Relaxed structures from a DFT study of interstitial Ni at the Ga core of the 90° Shockley partial in GaAs (F-43m)

They can include metastable forms and reference structures, such as a clean host or a free molecule. Learned potentials proposed many of the starting structures, and made any amorphous part.

The defect in the dipole's cell (As288Ga288Ni, charge -2), relaxed in r2SCAN:
577
Lattice="19.6274 -19.6999 0.0151 21.968 19.6999 -0.0305 0 0 16.0337" pbc="T T T"
As 22.619 -13.536 0.007
Ga 17.993 -12.713 0.01
Ga 24.909 -12.696 0.013
As 17.967 -10.254 0.009
As 10.972 -10.246 0.024
As 24.881 -10.249 0.01
Ga 20.286 -9.437 0.009
As 20.322 -6.982 0.014
As 27.2 -6.992 0.009
Ga 22.638 -6.158 0.012
Ga 29.501 -6.19 0.02
Ga 8.592 -6.104 0.017
Ga 15.711 -6.144 0.002
As 8.481 -3.651 0.032
As 22.75 -3.705 0.019
As 29.538 -3.747 0.012
Ga 18.215 -2.873 0.001
Ga 25.061 -2.864 0.007
As 3.402 -0.418 0.045
As 18.541 -0.428 0.01
As 25.316 -0.421 0.034
Ga 1.078 0.416 0.001
Ga 7.883 0.403 0.04
Ga 20.859 0.417 0
As 28.129 2.821 0.012
As 35.432 2.825 -0.009
As 21.15 2.867 0.007
Ga 23.485 3.699 0.007
Ga 37.738 3.707 -0.02
Ga 16.659 3.753 0.004
As 30.588 6.082 0.016
As 16.718 6.185 0.005
As 23.588 6.159 0.004
Ga 19.012 6.99 0.001
Ga 25.918 6.98 0.008
Ga 32.919 6.954 -0.008
As 12.131 9.416 -0.016
As 19.024 9.435 -0.002
As 25.946 9.443 0
Ga 14.428 10.208 0.017
Ga 21.32 10.262 -0.008
Ga 28.273 10.268 0.005
As 14.4 12.643 0.047
As 21.274 12.715 -0.018
As 28.243 12.733 -0.006
Ga 16.68 13.469 -0.02
Ga 23.574 13.541 -0.017
Ga 30.538 3.573 0.053
Ga 31.839 -3.014 0.156
Ga 13.915 0.624 0.244
As 32.347 -0.62 0.583
Ga 11.67 0.629 1.242
As 34.656 -0.602 1.714
As 12.32 -3.601 1.794
Ga 12.198 -6.072 1.933
As 28.689 -0.452 1.947
As 10.984 2.931 1.871
As 16.974 -16.819 2.002
Ga 19.274 -15.986 2.011
As 19.166 -13.533 2.011
As 26.051 -13.544 2.002
Ga 14.46 -12.752 2.011
Ga 21.471 -12.714 2.011
As 14.463 -10.268 2.007
As 21.439 -10.26 2.011
As 28.305 -10.269 1.994
Ga 30.613 -9.509 2.003
Ga 9.811 -9.36 2.033
Ga 16.797 -9.438 2.016
Ga 23.743 -9.436 2.013
As 30.602 -7.085 2.006
As 16.841 -6.97 2.024
As 23.77 -6.985 2.014
As 9.83 -6.854 2.027
Ga 19.178 -6.157 2.02
Ga 26.075 -6.167 2.009
As 4.95 -3.678 2.007
As 19.304 -3.698 2.031
As 26.16 -3.715 2.009
Ga 35.087 -3.009 1.975
Ga 21.637 -2.864 2.023
Ga 28.464 -2.91 2.012
Ga 7.239 -2.785 2.041
Ga 14.731 -2.807 1.969
As 21.898 -0.412 2.043
Ga 4.568 0.433 2.029
Ga 17.507 0.41 2.039
Ga 24.224 0.434 2.018
Ga 39.285 0.429 1.968
As 4.225 2.882 1.997
As 17.728 2.867 2.011
As 24.623 2.877 2.019
Ga 34.131 3.564 1.989
Ga 6.508 3.703 1.987
Ga 20.032 3.694 2.016
Ga 27.002 3.684 2.014
Ga 13.224 3.823 1.962
As 34.088 6.073 1.986
As 13.274 6.239 1.999
As 20.135 6.151 2.007
As 27.082 6.157 2.016
Ga 29.435 6.948 2.027
Ga 8.701 6.999 1.952
Ga 15.58 6.983 2.008
Ga 22.443 6.984 2.009
As 15.582 9.415 2.015
As 22.472 9.442 2.001
As 29.463 9.447 2.011
Ga 17.871 10.239 2.002
Ga 24.784 10.272 2.003
As 17.828 12.684 1.993
As 24.751 12.73 1.993
Ga 20.111 13.521 1.988
Ga 27.066 13.571 2.001
As 19.995 15.972 1.971
Ga 22.267 16.816 1.972
As 21.964 19.274 1.98
Ga 32.886 -6.296 2.09
As 15.214 -0.387 2.063
As 6.91 -0.346 2.126
As 31.684 2.754 2.101
As 32.843 -3.869 2.179
Ga 30.963 0.372 2.336
As 11.882 -0.343 3.542
Ga 35.7 0.403 3.82
Ga 11.498 -2.778 3.897
As 38.086 -0.43 3.9
Ga 27.643 0.39 3.948
Ga 9.855 3.759 3.897
As 9.844 6.197 3.943
As 20.428 -16.825 4.015
Ga 22.716 -15.991 4.019
As 15.67 -13.546 4.01
As 22.614 -13.542 4.015
Ga 17.992 -12.721 4.013
Ga 24.912 -12.733 4.009
As 10.978 -10.25 4.022
As 17.97 -10.261 4.015
As 24.867 -10.286 4.012
Ga 27.161 -9.48 4.003
Ga 13.305 -9.392 4.005
Ga 20.289 -9.441 4.015
As 20.33 -6.985 4.018
As 27.157 -7.049 4.012
As 13.333 -6.905 3.986
Ga 29.465 -6.33 4.01
Ga 22.646 -6.156 4.017
Ga 15.687 -6.111 4.026
Ga 8.708 -5.857 4.033
As 29.447 -3.919 3.997
As 36.224 -3.766 3.996
As 22.764 -3.702 4.02
As 15.79 -3.643 4.039
Ga 3.749 -2.872 4.017
Ga 18.169 -2.852 4.035
Ga 25.079 -2.873 4.013
As 3.429 -0.416 4.02
As 25.331 -0.419 4.013
Ga 1.117 0.419 3.998
As 28.14 2.827 4.038
As 7.612 2.864 3.993
As 14.31 2.903 3.962
As 21.155 2.873 4.025
As 35.406 2.851 3.973
Ga 16.608 3.695 4.011
Ga 23.489 3.713 4.02
Ga 37.739 3.694 3.967
As 16.693 6.142 4.01
As 23.601 6.177 4.015
Ga 32.931 6.949 4
Ga 12.131 7.002 4.003
Ga 18.992 6.963 4.01
Ga 25.933 7.011 4.013
As 12.124 9.429 4.009
As 19.013 9.413 4.003
As 25.979 9.485 4.006
Ga 14.435 10.185 4.025
Ga 21.31 10.249 4.004
Ga 28.314 10.347 4.004
As 14.418 12.612 4.05
As 21.266 12.703 3.993
As 28.335 12.847 3.998
Ga 16.68 13.484 4
Ga 23.564 13.533 3.994
As 23.43 15.986 3.981
Ga 18.838 16.817 3.963
As 8.563 -3.29 4.055
Ni 9.793 -1.266 4.135
As 18.495 -0.406 4.104
Ga 14.127 0.446 4.081
Ga 20.832 0.423 4.071
Ga 30.563 3.601 4.104
As 30.591 6.098 4.056
Ga 31.663 -3.049 4.184
Ga 8.055 0.407 4.217
As 31.142 -0.642 4.668
Ga 10.449 0.531 5.457
As 28.884 -0.614 5.798
As 34.802 -0.473 5.873
Ga 39.236 0.416 5.923
As 10.931 2.896 5.894
As 16.948 -16.826 6.008
Ga 19.259 -15.998 6.016
As 19.156 -13.541 6.02
As 26.051 -13.54 6.015
Ga 14.502 -12.706 6.015
Ga 21.464 -12.722 6.02
As 21.432 -10.267 6.022
As 28.309 -10.273 6.004
As 14.485 -10.237 6.006
Ga 30.609 -9.485 6.03
Ga 9.815 -9.363 6.019
Ga 16.816 -9.425 6.018
Ga 23.737 -9.445 6.014
As 30.6 -7.058 6.036
As 16.861 -6.965 6.016
As 23.763 -6.996 6.022
As 9.832 -6.859 6.022
Ga 19.196 -6.152 6.023
Ga 26.069 -6.196 6.02
Ga 12.199 -6.073 6.024
As 26.137 -3.75 6.025
As 4.915 -3.7 6.038
As 19.329 -3.697 6.024
Ga 28.441 -3.017 5.994
Ga 21.667 -2.864 6.03
Ga 35.071 -2.938 5.981
Ga 7.187 -2.796 6.045
As 21.987 -0.416 6.044
Ga 24.312 0.435 6.04
As 4.226 2.886 6.009
As 17.703 2.864 6.027
As 24.626 2.884 6.028
Ga 6.516 3.71 5.995
Ga 13.236 3.7 5.981
Ga 20.022 3.687 6.025
Ga 26.988 3.698 6.019
Ga 34.223 3.682 6.016
As 20.127 6.147 6.019
As 13.248 6.15 5.997
As 27.081 6.167 6.02
As 34.149 6.153 6
Ga 15.554 6.941 6.014
Ga 8.708 6.987 5.962
Ga 22.439 6.977 6.017
Ga 29.423 6.987 6.032
As 15.574 9.379 6.021
As 22.468 9.435 6.01
As 29.458 9.471 6.013
Ga 17.864 10.216 6.005
Ga 24.781 10.262 6.008
As 17.832 12.662 5.993
As 24.742 12.718 5.999
Ga 20.108 13.526 5.993
Ga 27.055 13.554 5.993
As 19.992 15.983 5.973
Ga 22.267 16.826 5.984
As 21.961 19.286 5.965
Ga 32.898 -6.297 6.061
As 32.864 -3.869 6.109
As 12.301 -3.595 6.051
Ga 14.685 -2.789 6.086
As 6.71 -0.383 6.118
Ga 4.443 0.429 6.064
Ga 17.325 0.42 6.104
As 31.901 2.814 6.108
As 14.934 -0.333 6.234
Ga 32.549 0.414 6.337
As 10.194 -0.4 7.742
Ga 10.803 -2.791 7.907
Ga 35.904 0.371 7.879
Ga 9.872 3.754 7.934
As 20.423 -16.823 8.023
Ga 22.715 -15.992 8.025
As 15.675 -13.535 8.023
As 22.62 -13.537 8.024
Ga 17.995 -12.712 8.027
Ga 24.91 -12.696 8.007
As 17.971 -10.25 8.027
As 10.978 -10.236 8.028
As 24.883 -10.249 8.015
Ga 13.318 -9.423 8.019
Ga 20.292 -9.433 8.027
Ga 27.184 -9.437 8.007
As 13.369 -6.954 8.007
As 20.334 -6.975 8.031
As 27.205 -6.991 8.024
Ga 29.51 -6.196 8.04
Ga 8.59 -6.103 8.035
Ga 15.717 -6.143 8.028
Ga 22.654 -6.15 8.031
As 36.226 -3.795 7.968
As 8.477 -3.652 8.019
As 15.866 -3.687 8.038
As 22.785 -3.691 8.036
As 29.559 -3.745 8.037
Ga 3.758 -2.862 8.048
Ga 18.22 -2.869 8.041
Ga 25.112 -2.861 8.039
As 18.552 -0.424 8.039
As 25.523 -0.419 7.975
As 38.213 -0.437 7.958
Ga 1.086 0.417 8.038
Ga 20.879 0.417 8.038
Ga 27.927 0.405 7.986
As 35.433 2.82 8.002
As 7.625 2.88 8.008
As 21.154 2.869 8.031
As 28.193 2.857 7.998
As 14.36 2.995 8.021
Ga 16.644 3.749 8.028
Ga 23.49 3.702 8.035
Ga 37.74 3.703 7.996
As 30.601 6.119 8.026
As 9.843 6.191 7.962
As 16.71 6.182 8.026
As 23.589 6.161 8.025
Ga 12.135 6.983 7.999
Ga 19.004 6.99 8.02
Ga 25.921 6.975 8.03
Ga 32.936 6.969 8.004
As 12.127 9.412 8.009
As 19.019 9.436 8.016
As 25.948 9.44 8.017
Ga 14.434 10.183 8.023
Ga 21.316 10.264 8.011
Ga 28.272 10.269 8.023
As 14.411 12.609 8.041
As 21.272 12.718 8.002
As 28.241 12.734 8.007
Ga 16.682 13.464 7.989
Ga 23.572 13.546 8.003
As 23.434 15.999 8.002
Ga 18.84 16.799 7.979
As 3.42 -0.41 8.097
Ga 7.886 0.406 8.08
Ga 30.594 3.629 8.067
Ga 31.874 -3.028 8.164
Ga 13.877 0.617 8.318
As 32.435 -0.637 8.565
Ga 11.65 0.61 9.389
As 34.694 -0.623 9.75
As 12.239 -3.574 9.868
As 10.972 2.935 9.927
As 16.97 -16.819 10.021
Ga 19.273 -15.986 10.028
As 19.168 -13.532 10.028
As 26.044 -13.504 10.007
Ga 14.468 -12.745 10.03
Ga 21.474 -12.711 10.027
As 14.471 -10.263 10.029
As 21.446 -10.257 10.027
As 28.304 -10.259 10.009
Ga 30.608 -9.491 10.025
Ga 9.815 -9.384 10.043
Ga 16.805 -9.434 10.035
Ga 23.751 -9.431 10.025
As 30.596 -7.067 10.04
As 16.853 -6.966 10.045
As 23.787 -6.978 10.03
As 9.826 -6.891 10.032
Ga 19.191 -6.152 10.04
Ga 26.093 -6.151 10.03
Ga 12.179 -6.054 9.966
As 5.012 -3.663 10.04
As 26.209 -3.697 10.041
Ga 35.111 -3.034 9.986
Ga 21.674 -2.858 10.044
Ga 14.688 -2.814 10.004
As 22.01 -0.412 10.033
Ga 24.387 0.414 10.017
Ga 39.258 0.425 9.983
As 4.231 2.875 10.014
As 17.722 2.866 10.03
As 24.657 2.869 10.026
Ga 34.144 3.581 10.005
Ga 20.028 3.696 10.034
Ga 27.036 3.656 10.047
Ga 6.485 3.758 9.984
Ga 13.215 3.825 9.996
As 27.096 6.134 10.026
As 34.102 6.086 10.001
As 13.271 6.241 10.024
As 20.131 6.153 10.024
Ga 8.703 7.009 9.963
Ga 15.577 6.984 10.031
Ga 22.441 6.985 10.027
As 15.579 9.416 10.037
As 22.471 9.445 10.018
As 29.462 9.436 10.025
Ga 17.866 10.241 10.02
Ga 24.786 10.274 10.018
As 17.823 12.686 10.01
As 24.755 12.736 10.01
Ga 20.105 13.524 10.006
Ga 27.072 13.576 10.015
As 19.982 15.975 9.993
Ga 22.254 16.817 10
As 21.942 19.274 9.999
Ga 32.901 -6.342 10.078
As 32.894 -3.94 10.145
As 19.332 -3.693 10.053
Ga 28.528 -2.892 10.066
Ga 7.339 -2.79 10.076
As 15.215 -0.405 10.089
As 28.858 -0.44 10.05
Ga 4.629 0.425 10.079
Ga 17.505 0.408 10.06
As 31.719 2.803 10.103
Ga 29.442 6.944 10.05
As 7.013 -0.338 10.218
Ga 31.185 0.399 10.339
As 11.772 -0.371 11.692
Ga 11.191 -2.761 11.934
As 38.071 -0.43 11.926
Ga 35.682 0.398 11.869
Ga 9.854 3.809 11.949
As 20.431 -16.821 12.031
Ga 22.723 -15.991 12.037
As 15.671 -13.55 12.028
As 22.618 -13.539 12.032
Ga 17.993 -12.722 12.031
Ga 24.909 -12.711 12.027
As 10.979 -10.258 12.041
As 17.975 -10.262 12.032
As 24.874 -10.265 12.03
Ga 27.168 -9.452 12.019
Ga 13.302 -9.39 12.022
Ga 20.296 -9.44 12.032
As 20.343 -6.984 12.035
As 27.174 -7.018 12.036
As 13.325 -6.9 12.004
Ga 22.66 -6.152 12.037
Ga 29.47 -6.241 12.041
Ga 15.683 -6.113 12.042
Ga 8.67 -5.996 12.044
As 36.218 -3.77 12.027
As 22.796 -3.699 12.038
As 8.692 -3.489 12.049
Ga 3.773 -2.875 12.032
Ga 18.169 -2.853 12.043
As 3.427 -0.419 12.03
As 25.441 -0.418 12.048
Ga 1.11 0.422 12.009
Ga 20.876 0.415 12.049
As 35.397 2.85 11.997
As 14.29 2.869 11.98
As 21.165 2.868 12.03
As 7.572 3 12.009
Ga 16.587 3.681 12.027
Ga 23.503 3.696 12.031
Ga 37.73 3.688 11.988
As 16.685 6.135 12.031
As 9.845 6.238 11.963
As 23.602 6.162 12.024
Ga 32.935 6.945 12.018
Ga 12.135 7.024 12.023
Ga 18.985 6.96 12.027
Ga 25.934 6.987 12.025
As 12.126 9.448 12.028
As 19.009 9.413 12.02
As 25.97 9.46 12.017
Ga 14.437 10.198 12.05
Ga 21.307 10.25 12.021
Ga 28.301 10.304 12.023
As 21.264 12.706 12.01
As 28.302 12.791 12.013
Ga 16.675 13.485 12.02
Ga 23.564 13.535 12.01
As 23.443 15.989 11.998
Ga 18.826 16.818 11.986
As 29.519 -3.828 12.069
As 15.782 -3.647 12.053
Ga 31.799 -3.02 12.122
Ga 25.116 -2.86 12.052
As 18.528 -0.41 12.098
Ga 27.811 0.344 12.145
Ga 14.07 0.395 12.078
As 28.166 2.816 12.071
Ga 30.571 3.594 12.127
As 30.599 6.092 12.076
As 14.413 12.62 12.074
Ga 8.067 0.61 12.293
As 31.455 -0.681 12.433
Ga 10.298 0.596 13.351
Ga 39.229 0.414 13.94
As 10.941 2.921 13.923
As 16.945 -16.827 14.027
Ga 19.257 -15.998 14.033
As 19.158 -13.541 14.037
As 26.044 -13.501 14.044
Ga 14.496 -12.716 14.03
Ga 21.466 -12.718 14.037
As 21.437 -10.263 14.04
As 14.483 -10.246 14.019
As 28.309 -10.25 14.022
Ga 30.608 -9.463 14.045
Ga 9.814 -9.389 14.045
Ga 16.814 -9.43 14.032
Ga 23.743 -9.437 14.037
As 16.859 -6.97 14.028
As 23.774 -6.986 14.045
As 9.825 -6.897 14.046
Ga 19.194 -6.157 14.034
Ga 26.078 -6.159 14.042
Ga 12.174 -6.055 14.028
As 4.987 -3.695 14.029
As 19.331 -3.703 14.027
As 12.225 -3.567 14.032
Ga 21.666 -2.869 14.033
Ga 35.074 -2.931 14.02
Ga 7.298 -2.808 14.034
Ga 28.466 -2.822 14.039
As 34.841 -0.471 13.952
As 21.977 -0.422 14.041
Ga 24.299 0.421 14.032
As 4.228 2.882 14.029
As 17.707 2.861 14.034
As 24.631 2.873 14.041
Ga 13.233 3.715 13.99
Ga 20.026 3.683 14.03
Ga 26.997 3.693 14.048
Ga 34.199 3.668 14.04
Ga 6.493 3.76 14.037
As 20.129 6.144 14.03
As 34.142 6.142 14.022
As 13.257 6.163 14.009
As 27.078 6.161 14.037
Ga 8.706 7.015 13.981
Ga 15.557 6.957 14.035
Ga 22.442 6.973 14.027
As 15.573 9.397 14.049
As 22.47 9.433 14.022
As 29.456 9.451 14.034
Ga 17.866 10.222 14.024
Ga 24.784 10.259 14.021
As 17.829 12.666 14.015
As 24.746 12.719 14.012
Ga 20.105 13.528 14.011
Ga 27.062 13.551 14.012
As 19.986 15.984 13.992
Ga 22.262 16.825 13.994
As 21.951 19.284 13.972
As 30.599 -7.037 14.051
Ga 32.896 -6.27 14.09
As 32.864 -3.848 14.137
As 26.186 -3.716 14.059
Ga 14.645 -2.788 14.08
As 29 -0.46 14.103
As 6.74 -0.397 14.09
Ga 4.458 0.418 14.063
Ga 17.344 0.415 14.095
As 31.884 2.782 14.132
Ga 29.423 6.968 14.055
As 14.957 -0.34 14.215
Ga 32.548 0.374 14.281
As 10.179 -0.387 15.659
Ga 10.798 -2.771 15.94
Ga 27.657 0.362 15.92
Ga 35.937 0.388 15.918
Ga 9.872 3.782 15.934
As 20.422 -16.823 16.038
Ga 22.712 -15.99 16.041
As 15.673 -13.534 16.04
Ga 13.312 -9.43 16.025
Ga 27.181 -9.435 16.03
As 13.365 -6.96 15.998
As 36.221 -3.793 16.005
As 15.862 -3.688 16.021
Ga 3.765 -2.867 16.029
As 38.231 -0.437 15.992
As 7.631 2.881 16.012
As 14.377 3.007 16.021
As 9.839 6.212 15.977
Ga 12.138 6.987 16.008
As 23.44 15.994 15.996
Ga 18.837 16.798 16.004
